* Ba₂Sb₂Sr (P3̄m1, No. 164): DFT (r2SCAN) volume 43 Å³/atom
* TeV₂ (P4/nmm, No. 129): rVV10 volume 19 Å³/atom
* Cu₂Mo (I4/mmm, No. 139): DFT (PBEsol) volume 13 Å³/atom
* GeSn₃ (Fm3̄m, No. 225): hybrid DFT (HSE06) volume 25 Å³/atom
* Ba₂O₆PbSn₃ (P1, No. 1): MACE-MPA-0 (machine-learned potential) volume 23 Å³/atom
* Al₂InIr₃ (P4/mmm, No. 123): SCAN+rVV10 volume 14 Å³/atom
* SiTeI (C2/m): BEEF-vdW volume 41 Å³/atom
* AgNNi₃ (Pm3̄m, No. 221), (001) in-plane biaxial strain of -1.5%: DFT (r2SCAN) volume 11 Å³/atom